DFT results

formula  system  functional  remark  result
amorphous Ga2O3  O vacancy holding one H (charge 0; as H on metal; the missing O was bonded to 3 Ga; nearest metals Ga at 1.1 Å, Ga at 1.8 Å, Ga at 3.0 Å, Ga at 3.5 Å and Ga at 3.7 Å)  HSE06 on r2SCAN geometries  not checked against measurements; a learned potential made the glass; this form is never the stable one in HSE06  standard deviation of the whole ESR pattern from In, Ga and H hyperfine splittings 41.4 mT; standard deviation of the whole ESR pattern from In, Ga and H hyperfine splittings (without the nucleus that adds most) 7.4 mT; participation ratio of the spin (as a share of a cell of about 180 atoms) 0.035
diamond cubic Si  substitutional Cd dopant, in its lowest form at each charge  r²SCAN  the spin is unsure  relaxation volume (charge 0) 10.1 Å³; slope of the formation energy with tensile biaxial strain in the (001) plane (charge 0) -77 meV/%; slope of the formation energy with tensile strain under uniaxial stress along [110] (charge 0, minimum over orientations) -50 meV/%; slope of the formation energy with tensile strain under uniaxial stress along [110] (charge 0, maximum over orientations) -23 meV/%
phosphorus–niobium neutral-atom pair in isolation  lowest electronic state found, relative to the separate atoms  scalar-relativistic CCSD(T)  not checked against measurements; less sure, as one determinant describes the pair poorly  interaction energy (1.2 Å apart) 44.27 eV
gas-phase dissociative ionization e⁻ + BEtCl2 → BCl2⁺ + C2H5 + 2 e⁻  -  CCSD(T)//ωB97X-D3(BJ)  not checked against measurements  thermochemical threshold energy at 0 K 11.72 eV